DFT results

formula & system & method & remark & result \\
\hline
the aqueous cleavage of the Si-O bond of Si-OH at a corner of the cage Si4O6, whose other corners bear H (a cluster model of SiO2) by HF with H3O⁺ & 3 further explicit waters, etchant at 1 mol/L, its parts already together, associative path & ωB97M-V/C-PCM//B3LYP-D4 & this method missed its lab check; the change with temperature is unreliable & log10 of the Eyring rate constant per bond (s⁻¹) at 80 °C and 1 M preassociated etchant 1.3 \\
bare Ir(111) & Mo atom (in ClMoO2; bonded to 2 O and Cl, and to Ir of the surface) of the adsorbed product of the step MoO2Cl2 → MoO2Cl* + Cl*, coverage 0.98 per nm² & PBEsol ΔSCF on r²SCAN+rVV10 geometries & not checked against measurements; the product may have lower forms; less sure for a transition metal in a compound & Mo 3d5/2 XPS chemical shift vs. Mo bonded to 2 O and 2 Cl in MoO$_2$Cl$_2$ vapor with the adsorbate-free surface's work function added -4.05 eV \\
solid Y(iPr-guan)3 & molecular crystal, space group P-1, 2 formula units per primitive cell & rev-vdW-DF2 & this method missed its lab check on differences between like compounds & zero-point energy change on sublimation -4.3 kJ mol⁻¹ \\
α-cristobalite SiO$_2$(101) at a surface fluorine density of 4.9 nm⁻² & ligand transfer F* + HCl → Cl* + HF, which hands Cl to a top Si atom (originally bonded to 3 O and 1 F), 1.63 nm² cell & ωB97M-V//r²SCAN+rVV10 with a CCSD(T) cluster correction & r2SCAN+rVV10 missed its lab check on barriers & energy barrier from the adsorbed state 2.08 eV; saddle-point energy relative to the separated reactants 1.89 eV; energy barrier of the back reaction from the adsorbed products 1.54 eV; overall barrier height with desorption, max(E$_j$ − E$_i$) for state j after state i 2.08 eV \\